Simulation summary

| Compound | Space group | Functional | Remark | Result | lab value |
|---|---|---|---|---|---|
| Nb2SnC MAX phase | P6_3/mmc, no. 194 | r2SCAN | - | density ρ 8.26 g/cm3; decomposition energy (negative if stable) -34 meV atom⁻¹; crystal binding energy relative to isolated atoms 6.40 eV atom⁻¹; DOS at EF 0.41 per eV per atom | density = 8.4 g/cm³ (theoretical density from lattice parameters) |
| Fm-3m TiN(100) on Pnma Tl2BeF4(001) | - | r²SCAN+rVV10 with HSE06 band edges | this method failed a lab check: a barrier's change between two metals on one substrate | electron Schottky barrier 0.727 eV; hole Schottky barrier 4.34 eV | - |
| film of LuN(100) (Fm-3m) on InP(110) (F-43m) | - | r²SCAN+rVV10 with HSE06 band edges | - | valence band step from InP to LuN 0.415 eV; conduction band step from InP to LuN 0.0966 eV | - |
| PtS2(0001) (P-3m1) on InSe(0001) (R3m) | - | r²SCAN+rVV10 | - | work of separation W_sep 0.241 J/m2; shortest interatomic distance across the interface 3.44 Å; interfacial dipole shift 0.0616 eV | - |
| film of BN(0001) (P6_3/mmc) on TaVO5(100) (Pnma) | - | r²SCAN+rVV10 with HSE06 band edges | - | valence band step from TaVO5 to BN 2.49 eV; conduction band step from TaVO5 to BN 4.51 eV | - |
| Hf3Pd2In3 | P-62m | the RPA on formation and cohesion (on r²SCAN's orbitals) | from fcc In | compound formation energy from RPA total energies -0.47 eV atom⁻¹ | - |
| TiN(100) (Fm-3m) on Bi2Te2Se(0001) (R-3m) | - | r²SCAN+rVV10 | - | shortest interatomic distance across the interface 3.10 Å; interfacial dipole shift -1.25 eV | - |
| film of ScTaO4(110) (P2/c) on LiCl(100) (Fm-3m) | - | r²SCAN+rVV10 with HSE06 band edges | - | valence band step from LiCl to ScTaO4 -0.869 eV; conduction band step from LiCl to ScTaO4 -2.97 eV | - |
| Al(111) (Fm-3m) on TlF(100) (Pbcm) | - | r²SCAN+rVV10 | this method failed a lab check: work of separation | work of separation W_sep 0.374 J/m2 | - |
| Fm-3m BaS(100) on P42/mnm SnO2(100) | - | r²SCAN+rVV10 with HSE06 band edges | - | valence band step from SnO2 to BaS 2.38 eV; conduction band step from SnO2 to BaS 2.59 eV | - |
| Au(100) (Fm-3m) on V2Se9(110) (C2/c) | - | r²SCAN+rVV10 | - | shortest interatomic distance across the interface 2.51 Å; interfacial dipole shift 0.141 eV | - |
| ordered YTe0.25Se0.75 | P6_3/mmc, no. 194 | r2SCAN | - | total magnetic moment per atom 0.00 μB/atom | - |
| BaB2Se6(001) (Cmce) on MoTe2(0001) (P6_3/mmc) | - | r²SCAN+rVV10 | - | work of separation W_sep 0.270 J/m2; shortest interatomic distance across the interface 3.57 Å; interfacial dipole shift -0.0258 eV | - |
| P63/mmc Zn(0001) on Fm-3m ThGe(100) | - | r²SCAN+rVV10 | - | work of separation W_sep 1.45 J/m2; shortest interatomic distance across the interface 2.46 Å; ΔΦ (Zn relative to ThGe) 0.489 eV | - |
| Fm-3m Ag(110) on P21/c As2Se3(010) | - | r²SCAN+rVV10 | this method failed a lab check: work of separation | work of separation W_sep 0.802 J/m2 | - |
| MoS2/Sb2Te2Se vdW heterojunction | - | HSE06 with r²SCAN's spin-orbit shift | - | calculated Eg(Sb2Te2Se) 0.762 eV; calculated Eg(MoS2) 2.07 eV | - |
| I4/mcm Co2B(110) on P4/nbm BaAl2Te4(100) | - | r²SCAN+rVV10 | - | shortest interatomic distance across the interface 2.43 Å; interfacial dipole shift 1.06 eV | - |
| NaAlF4(010) (Cmcm) on Rb2PtS2(001) (Immm) | - | r²SCAN+rVV10 | - | work of separation W_sep 0.549 J/m2; shortest interatomic distance across the interface 2.77 Å; interfacial dipole shift 0.774 eV | - |
| InAs0.5P0.5/In0.4375Al0.1875Ga0.375As on In0.75Al0.25As(001) | - | HSE06+SOC | - | conduction band step from InAs0.5P0.5 to In0.4375Al0.1875Ga0.375As 0.0895 eV; valence band step from In0.4375Al0.1875Ga0.375As to InAs0.5P0.5 -0.186 eV; calculated Eg(InAs0.5P0.5) 0.815 eV; calculated Eg(In0.4375Al0.1875Ga0.375As) 0.719 eV | - |
| β-(InxGa1−x)2O3 (x = 0.125)/β-(InxGa1−x)2O3 (x = 0.25) heterojunction, pseudomorphic on β-In0.5Ga1.5O3(010) | - | a dielectric-dependent hybrid+SOC | - | conduction band step from β-In0.25Ga1.75O3 to β-In0.5Ga1.5O3 -0.173 eV; calculated Eg(β-In0.25Ga1.75O3) 4.59 eV; calculated Eg(β-In0.5Ga1.5O3) 4.40 eV | - |
| Cr on BeTe(001) | - | r²SCAN with HSE06 band edges | this method failed a lab check: a barrier's change between two contacts on one III–V crystal; this method failed a lab check: a barrier's change between two nitrides or other such compounds on Si or Ge | electron Schottky barrier 2.32 eV; hole Schottky barrier 0.0872 eV | - |
| Pnma Pt3Ge2(101) on F-43m BeSe(100) | - | r²SCAN+rVV10 | this method failed a lab check: work of separation | work of separation W_sep 1.26 J/m2 | - |
| film of InTaO4(010) (P2/c) on ZnO(10-10) (P6_3mc) | - | r²SCAN+rVV10 with HSE06 band edges | - | valence band step from ZnO to InTaO4 -1.26 eV; conduction band step from ZnO to InTaO4 1.57 eV | - |
| Y2CuAl3 | Cm, no. 8 | r2SCAN | - | work of adhesion at the interface with Al(111) calculated with the r2SCAN functional 1.83 J/m2; ratio of work of adhesion to work of cohesion for the interface with Al(111) (DFT-r2SCAN) 0.971 | - |
| film of RbYS2(10-14) (R-3m) on SiO2(10-10) (P3_221) | - | r²SCAN+rVV10 with HSE06 band edges | - | valence band step from SiO2 to RbYS2 4.48 eV; conduction band step from SiO2 to RbYS2 -0.163 eV | - |
| NbB(001) (Cmcm) on MoTe2(001) (P2_1/m) | - | r²SCAN+rVV10 | - | work of separation W_sep 1.23 J/m2; shortest interatomic distance across the interface 2.72 Å; ΔΦ (NbB relative to MoTe2) -1.27 eV | - |
| Pnma SrSnO3(001) on F-43m GaAs(110) | - | r²SCAN+rVV10 | - | work of separation W_sep 1.37 J/m2; shortest interatomic distance across the interface 1.95 Å; interfacial dipole shift -1.19 eV | - |
| NiGe(001) (Pnma)/HfGeO4(001) (I4_1/a) interface | - | r²SCAN+rVV10 with HSE06 band edges | this method failed a lab check: a barrier's change between two metals on one substrate | electron Schottky barrier 2.01 eV; hole Schottky barrier 4.24 eV | - |
| Ni3P(110) (I-4) on TiC(100) (Fm-3m) | - | r²SCAN+rVV10 | - | work of separation W_sep 3.24 J/m2; shortest interatomic distance across the interface 1.91 Å; ΔΦ (Ni3P relative to TiC) 0.255 eV | - |
| La2ZnO4 | Pnma, no. 62 | DD-RSH-CAM with spin-orbit coupling | - | calculated band gap 5.71 eV | - |
| film of NiBr2(0001) (R-3m) on WSe2(0001) (P6_3/mmc) | - | r²SCAN+rVV10 with HSE06 band edges | - | valence band step from WSe2 to NiBr2 -2.01 eV; conduction band step from WSe2 to NiBr2 -0.141 eV | - |
| Bi(0001) bonded to Sn-terminated Zr2SnC(0001) (211 MAX type) | - | r²SCAN+rVV10 | - | work of separation W_sep 0.750 J/m2; W_adh (upper limit 2 × metal surface energy) 0.622 J/m2; Young–Dupré contact angle 0 degrees; interface distance d_int 2.80 Å | - |